First-principles data

TASK predicts that Y2ZnSnN4 (Pm) (remark: doubtful) has a hole effective mass mh* harmonically averaged over directions of 0.377 m_e.

MN15 predicts that SrMg2Bi2 (I4/mmm) has a strong-absorption edge at α = 10 × 10⁴ cm⁻¹ of 2.226 eV, a reflectance R at λ = 589 nm of 39.59 %, a n(589 nm) of 4.373, an absorption index k at 589 nm of 0.293, a n(193 nm) of 0.916 and an absorption index k at 193 nm of 2.279.